Simulation summary

AlCl2I adsorbed on the Al-terminated NiAl(100) surface by rev-vdW-DF2 (remark: some starts fell apart, so it may be short-lived) → d_min(Al_ads-Al_surf) 2.53 Å, shortest interfacial Cl–Al bond, adsorbate Cl to surface Al 2.35 Å, shortest interfacial I–Al bond, adsorbate I to surface Al 2.73 Å, longest Al-Cl bond length in the adsorbate 2.37 Å, Al-I bond length of the adsorbed species 2.77 Å
AlCl2F* on Al-terminated D0₂₃ (tI16) ZrAl3(110) by rev-vdW-DF2 → d_min(Al_ads-Al_surf) 2.77 Å, shortest interfacial Al–Zr bond, adsorbate Al to surface Zr 2.80 Å, shortest interfacial Cl–Al bond, adsorbate Cl to surface Al 2.56 Å, shortest interfacial F–Al bond, adsorbate F to surface Al 1.89 Å, longest Al-Cl bond length in the adsorbate 2.26 Å, Al-F bond length of the adsorbed species 1.84 Å
AlH(CH3)2 adsorbed on Al/Rh-terminated RhAl(110) precovered with 15.8 Al per nm², 1.01 nm² cell by rev-vdW-DF2 → d_min(Al_ads-Al_surf) 2.78 Å, shortest interfacial H–Al bond, adsorbate H to surface Al 1.72 Å, Al-C bond length of the adsorbed species 1.98 Å, Al-H bond length of the adsorbed species 1.80 Å
Al(N(CH3)2)2(dmap) adsorbed on Al-terminated Ni2Al3(10-11), dmap: 1-dimethylamino-2-propoxide by rev-vdW-DF2 → d_min(Al_ads-Al_surf) 2.51 Å, shortest interfacial O–Al bond, adsorbate O to surface Al 1.92 Å, shortest interfacial N–Al bond, adsorbate N to surface Al 2.04 Å, C–C bond length in the adsorbate 1.52 Å, Al-O bond length of the adsorbed species 1.92 Å, C-O bond length of the adsorbed species 1.45 Å